{"formula": "decomposition of surface-bound CH₂CH(CH₂)O to surface-bound CH₂CHCH₂ and oxygen adatom on Rh(100)", "xc": "r2SCAN+rVV10//rev-vdW-DF2", "remark": "not checked against measurements", "reaction energy with each species adsorbed separately [eV]": -0.73}
{"formula": "amorphous oxide of In and Zn in the atomic ratio 2:1", "case": "O atom (bonded to 3 In and 1 Zn; 3.24 Å from the defect) at interstitial H (charge -1; as H on metal; nearest metals In at 1.9 Å, In at 2.0 Å, Zn at 2.9 Å, In at 3.1 Å and In at 3.1 Å)", "xc": "DFT (r2SCAN)", "remark": "such values missed their lab check; a learned potential made the glass; usually not the lowest form at this charge", "NQCC C_Q for ¹⁷O [MHz]": 2.55, "ηQ": 0.55}
{"formula": "aqueous conversion of [Fe(C7H6N2)(H2O)5]³⁺ (octahedral, sextet, ligand bound by 1 ring N, protonated at ring N) to [Fe(C7H6N2)(H2O)6]³⁺ (pentagonal bipyramidal, sextet, ligand bound by 1 ring N, protonated at ring N)", "case": "balanced by liquid water; ligand, in any protonation state: benzimidazole", "xc": "r2SCAN-D4/SMD//B3LYP-D4 with no outer waters", "remark": "not checked against measurements", "change in standard Gibbs free energy at 25 °C [kJ/mol]": 43.4}
{"formula": "α-cristobalite SiO₂(101) with 4.9 F per nm², after adding 0.6 HF per nm²", "case": "recoil ejection of OH from the surface, center-of-mass impulse on OH along the outward normal, with its O atom 0.61 Å below the highest atom and 1 O-Si bond to the substrate, cell area 1.63 nm², T = 0 K", "xc": "HSE06 on r2SCAN geometries", "remark": "not checked against measurements", "unrelaxed binding energy of OH (cost of removal as a neutral unit, all atoms fixed) [eV]": 5.93}
{"formula": "lone Sb ad-atom directly on AlN(101̄0), with no layer in between", "xc": "DFT (PBEsol)", "remark": "the same calculation in r2SCAN+rVV10 missed its lab check on barriers", "minimum activation energy for surface diffusion by hopping [eV]": 0.519}
{"formula": "substitutional palladium on an molybdenum site in a-Mo₂C", "case": "sample mean, one value per site", "xc": "PBEsol on r2SCAN geometries", "remark": "not checked against measurements; a learned potential made the glass; sites were chosen for an easy hop of the host's atom", "binding energy of the solute–V_Mo pair at neighbouring sites (positive = bound) [eV]": 0.45}
{"formula": "H interstitial in an amorphous Sn-Zn mixed oxide (Sn:Zn = 1:2 by moles of metal)", "case": "Δμ = 0 relative to ½H₂, EF = CBM, sample 2 with 154 atoms", "xc": "HSE06 (relaxed in HSE06)", "remark": "a learned potential made the glass; the activation energy is too high, to judge by measurements on In-Ga-Zn oxides", "ΔEf(min) + ΔEm(long-range) for charge state +1 [eV]": 0.14}
{"formula": "aqueous cleavage of the Si-O bond of Si(OH)3-OAs(OH)2 (a cluster model of arsenic-doped oxide) by H3PO4 with H3O⁺", "case": "with 3 extra water molecules treated explicitly, 1 mol L⁻¹ preassembled etchant, via an associative pathway", "xc": "LC-ωPBE-D3(BJ)/SMD//B3LYP-D4", "remark": "this method missed its lab check", "Δ‡G at 25 °C (greatest increase from the reactants or any preceding local minimum) [kJ/mol]": 53.6, "common logarithm of the transition-state theory (TST) rate per bond per second with 1 molar pre-associated etchant at 25 °C": 3.4}
{"formula": "V_Si near the interface of HfO₂/SiO₂ on Si(001)", "case": "7.2 Å into the silicon beneath its SiO₂-covered top (001) surface (interface 1), position bonded to 4 Si", "xc": "HISS", "remark": "one site in one model; a nearby site is lower; a lower state of another sort isn't counted; the defect moves or rebonds away from this site; the same calculation in HSE06 missed its lab check", "energy of the 0/-1 charge transition level above the valence-band maximum of silicon [eV]": 0.69}
{"formula": "(Ga, Lu) co-doped layered hexagonal AlN with 12.5% Ga and 12.5% Lu on the cation sites, layers held flat", "case": "relaxed lattice parameters and positions (zero stress), one Al₃₆Ga₆Lu₆N₄₈ SQS, no configurational averaging", "xc": "r2SCAN+rVV10", "remark": "not checked against measurements", "relative energy with respect to the wurtzite phase [meV per formula unit]": 229.4}
{"formula": "amorphous oxide of Ga and Zn in the atomic ratio 1:5", "case": "O atom (bonded to 1 Ga and 3 Zn; 3.20 Å from the defect) at an O vacancy (charge +2; the missing O was bonded to 4 Zn; nearest metals Zn at 2.1 Å, Zn at 2.4 Å, Zn at 2.5 Å, Zn at 2.5 Å and Zn at 3.0 Å)", "xc": "DFT (r2SCAN)", "remark": "not checked against measurements; a learned potential made the glass; without the cell's charged background, about 0.2 eV higher per unit of positive charge; with the core hole its sign may differ", "initial-state O 1s binding energy relative to the average for oxygen in the defect-free film [eV]": 0.45, "O 1s binding energy shift in the initial-state approximation, relative to the same atom without the defect [eV]": 0.04}
{"formula": "Zn(C₂H₅)₂ adsorbed on Ir(111) already carrying 4.8 C₂H₅ adsorbates per square nanometre", "case": "lateral cell area: 1.03 nm²", "xc": "rev-vdW-DF2", "remark": "this method missed its lab check on clean surfaces; it may split as it lands; an adsorbed state may be short-lived", "coverage-induced change in adsorption energy from the clean surface (positive if weaker) [eV]": 1.25}
{"formula": "monoclinic (P21/c) ZrO2 with N on 1.56% of the anion sites and F on 1.56% of the anion sites", "case": "stress-free, Zr32O62NF cell", "xc": "HSE06 on r2SCAN+rVV10 geometries", "remark": "not checked against measurements", "energy referenced to the polar Pca21 structure [meV per formula unit]": -65.5}
{"formula": "amorphous InGaZnO4", "case": "reaction Ga-O + H2O → Ga-OH + H-O of one molecule with one Ga-O bond, at one 1.84 Å bond picked as typical, with the attacked Ga bonded to 4 O, and the leaving O to 2 Ga and 1 Zn at angles of 115° and 122° to the bond", "xc": "PBE0-D3(BJ) on r2SCAN+rVV10 geometries", "remark": "the same calculation in r2SCAN+rVV10 missed its lab check on reaction energies; a learned potential made the glass; other bonds change too; the search is unsure in glasses with a metal; the attacked bond doesn't fully break", "overall reaction energy from the free gas molecule and guest-free glass to the product (negative if downhill) [eV]": 0.95}
{"formula": "diamond-cubic germanium", "case": "Si–vacancy pair (V_Ge–Si_Ge), net spin moment: 2 μB for charge -2, 1 μB for charge -3", "xc": "HISS", "remark": "the spin is unsure; the pair isn't bound at some charges; such barriers missed their lab check, and real ones can be far lower", "classical electron capture barrier at charge -2 from the configuration coordinate diagram [eV]": 0.04, "ΔEb for e⁻ capture (Marcus), initial charge state -2 [eV]": 0.06}
{"formula": "an Al vacancy near the interface of SiO2 on the polar faces of Al0.25Ga0.75N", "case": "5.8 Å into the Al0.25Ga0.75N from interface 1, the metal face, (0001), of Al0.25Ga0.75N against SiO2, at a site bonded to 4 N", "xc": "TASK", "remark": "one site in one model; a metastable level in HSE06; a broken-symmetry spin state; the same calculation in HSE06 missed its lab check", "energy of the +1/0 transition level relative to the valence-band edge of Al₀.₂₅Ga₀.₇₅N [eV]": 0.28}
{"formula": "SiCl₄* on Si-terminated tetragonal WSi₂(112) with Cl* preadsorbed at 8.0 nm⁻²", "case": "lateral cell area: 1.24 nm²", "xc": "optB88-vdW//rev-vdW-DF2", "remark": "the same calculation in rev-vdW-DF2 missed its lab check on clean surfaces; the surface itself rearranges; the layer has a lower arrangement that the search missed; may include a further rebuilding of the surface", "adsorption energy E_ads (negative = bound) [eV]": -0.48, "coverage-induced change in adsorption energy from the clean surface (positive if weaker) [eV]": 0.04}
{"formula": "tetragonal (P42/nmc) Hf₀.₅Zr₀.₅O₂ co-doped with 9.38 at.% La and 9.38 at.% P (cation basis)", "case": "relaxed lattice parameters and positions (zero stress), one Hf₁₃Zr₁₃La₃P₃O₆₄ SQS, no configurational averaging", "xc": "DFT (LDA)", "remark": "the same calculation in r2SCAN+rVV10 missed its lab check; the tetragonal cell is distorted, and is tetragonal only on average", "⟨ε^S⟩, static relative permittivity": 32.2, "lowest principal low-frequency permittivity at constant strain, electronic plus ionic": 27.7, "intermediate principal clamped static permittivity ε^S": 29.5, "highest principal static relative permittivity at constant strain": 39.4}
{"formula": "amorphous oxide of In and Zn in the atomic ratio 1:1", "case": "O atom (of a hydroxyl; neighbours Zn at 2.01 Å (which has 3 O), In at 2.17 Å (5 O); H at 1.001 Å; 1.0 Å from the defect) at an O vacancy holding two H (charge +2; as one H on metal and a hydroxyl; the missing O was bonded to 3 In and 1 Zn; nearest metals Zn at 1.8 Å, In at 2.2 Å, In at 2.3 Å, In at 2.8 Å and In at 3.0 Å)", "xc": "r2SCAN ΔSCF", "remark": "a learned potential made the glass; without the cell's charged background, about 0.2 eV higher per unit of positive charge", "ΔEB(O 1s) with respect to the pristine-film O average [eV]": 1.39}
{"formula": "elementary step CH₂C(O)CHCCH* → CH₂CCHCCH* + O* over Al/Ir-terminated IrAl(110) with 11.7 Al adatoms per nm²", "case": "lateral cell area: 1.02 nm²", "xc": "r2SCAN+rVV10//rev-vdW-DF2", "remark": "the same calculation in rev-vdW-DF2 missed its lab check on clean surfaces' barriers; the surface itself rearranges; an adsorbed state may be short-lived", "reverse activation energy relative to the separately adsorbed products [eV]": 2.22}
{"formula": "amorphous oxide of Ga and Zn in the atomic ratio 1:2", "case": "Zn atom (with a share of the trapped electrons; neighbours O at 1.94 and 1.97 Å; nearest metal Zn at 2.37 Å; 2.89 Å from the defect) at interstitial H (charge -1; as a hydroxyl; nearest metals Ga at 2.4 Å, Zn at 2.4 Å, Zn at 2.5 Å, Zn at 2.6 Å and Zn at 2.7 Å)", "xc": "DFT (r2SCAN)", "remark": "such values missed their lab check; a learned potential made the glass; metals trap two of the electrons, and in HSE06 such forms are almost never as stable as charge +1", "⁶⁷Zn quadrupole coupling C_Q (eQV_zz/h) [MHz]": 43.5, "ηQ": 0.45}
{"formula": "gaseous Ta(NtBu)H2", "case": "name: (tert-butylimido)dihydridotantalum", "xc": "binary-encounter-Bethe (BEB) theory on G0W0 levels//ωB97X-D3(BJ)", "remark": "not checked against measurements", "Maxwell-averaged electron ionisation rate coefficient ⟨σv⟩ at Te = 2 eV [m³/s]": 9e-16, "Maxwell-averaged electron ionisation rate coefficient ⟨σv⟩ at Te = 3 eV [m³/s]": 6e-15, "Maxwell-averaged electron ionisation rate coefficient ⟨σv⟩ at Te = 5 eV [m³/s]": 3.4e-14, "Maxwell-averaged electron ionisation rate coefficient ⟨σv⟩ at Te = 10 eV [m³/s]": 1.6e-13}
{"formula": "the reaction Ru(hfac)2(CO)2* → Ru(hfac)2(CO)* + CO* on Ru(0001) precovered with 15.7 Zn per nm²", "case": "1.59 nm² cell, hfac: hexafluoroacetylacetonate", "xc": "RPBE//rev-vdW-DF2", "remark": "it binds differently on the clean surface", "transition-state destabilization relative to the clean surface, both energies referenced to the gas (positive = less stable) [eV]": 2.55}
{"formula": "the reaction SiI3OC(CH3)(CHC(CH3)(O))* → acac* + SiI3* on Co/Si-terminated CoSi2(110)", "case": "acac: acetylacetonate", "xc": "harmonic transition-state theory on optB88-vdW//rev-vdW-DF2", "remark": "the same calculation in rev-vdW-DF2 missed its lab check on barriers; a lower, chelated state may have been missed; a lower path, on which other bonds change too, may exist", "log10 k_fwd (s⁻¹) at 200 °C": 7.8, "log10 k_fwd (s⁻¹) at 300 °C": 8.7, "log10 k_fwd (s⁻¹) at 400 °C": 9.4}
{"formula": "ordered In₀.₅Al₀.₅P", "sg": "P4̄m2", "case": "interstitial Co atom, Δμi = 0 for all elements, relative to the elemental phases", "xc": "rev-vdW-DF2 with HSE06 band edges", "remark": "a lower state may be missing; not checked against measurements", "ΔHf (EF = E_VBM + Eg/2) [eV]": 1.99, "favoured charge state with the Fermi energy at the middle of the band gap [e]": 0.00}
{"formula": "Ga on W's site in amorphous W36Si14N50", "case": "mean over sites", "xc": "PBEsol on r2SCAN geometries", "remark": "not checked against measurements; a learned potential made the glass; the glass settled further at some sites", "site-substitution energy against elemental bulk Ga and W [eV]": 0.24}
{"formula": "silicon carbodiimide nitride", "sg": "Aea2", "case": "Pd-on-Si substitution", "xc": "r2SCAN with HSE06 band edges", "remark": "less sure for a partly filled d or f shell; the host's gap may be too narrow", "(0/+) donor level above the valence band [eV]": 0.74, "(0/+) donor level below the conduction band [eV]": 5.04, "(-/0) acceptor level above the valence band [eV]": 1.85, "(-/0) acceptor level below the conduction band [eV]": 3.92, "(2-/-) double acceptor level above the valence band [eV]": 3.27, "(2-/-) double acceptor level below the conduction band [eV]": 2.50}
{"formula": "In-Ga-Zn oxide (amorphous, 1:3:2 metal atomic ratio)", "case": "Zn atom (bonded to 4 O at 1.93 to 2.03 Å), melt-quench model no. 8, without defects", "xc": "LAK on r2SCAN geometries", "remark": "such values missed their lab check; a learned potential made the glass", "⁶⁷Zn quadrupole coupling C_Q (eQV_zz/h) [MHz]": 14.6}
{"formula": "the aqueous cleavage of the Si-B bond of Si(OH)3-BH3⁻ (a cluster model of boron-doped silicon) by F⁻", "case": "3 further explicit waters, etchant at 1 mol/L, dissociative path", "xc": "PBE0-D3(BJ)/SMD//B3LYP-D4", "remark": "this method missed its lab check; continuum solvation is poor at so high a charge", "Gibbs energy ΔG of the post-reactive complex relative to the reactants at infinite separation (25 °C) [kJ/mol]": -62.6}
{"formula": "ordered Ga₀.₁₂₅Al₀.₈₇₅N", "sg": "Cm", "case": "Ca-on-Ga substitution, ordered phase of the alloy", "xc": "hybrid DFT (HSE06)", "dNN(Ca–N) at q = +1 [Å]": 2.16, "off-centre displacement of the Ca atom at charge +1 [Å]": 0.15, "dNN(Ca–N) at q = 0 [Å]": 2.17, "off-centre displacement of the Ca atom at charge 0 [Å]": 0.13, "dNN(Ca–N) at q = -1 [Å]": 2.17, "off-centre displacement of the Ca atom at charge -1 [Å]": 0.05}
{"formula": "Si(100)-p(2×2) (clean, buckled dimers)", "case": "band of the C-C stretch of CH bonded to two C and Hf (mixed with the rock of CH3 bonded to N; the lower in wavenumber of 2 such; one mode per cell) at the reacting site after the step HfCp(NMe2)3 → Hf(C5H5)(NMe2)2* + NMe2*, A_cell = 1.2 nm²", "xc": "DFT (PBEsol)", "remark": "not checked against measurements; the product may have lower forms; rough, from few k-points", "in-plane IR intensity per cell (x + y) [km/mol]": 1.6}
{"formula": "hexagonal lanthanum(III) oxide", "case": "Ge–Al complex (Ge_La–Al_La), charge 0, spin 1/2, about C1 symmetry, nucleus: La with 7 O at 2.34 to 2.76 Å, 3.8 Å from the atom with the most spin, mean of 2 alike", "xc": "r2SCAN on HSE06 geometries", "remark": "this charge is never the stable one", "atomic spin population (Voronoi partitioning) [electrons]": 0.006}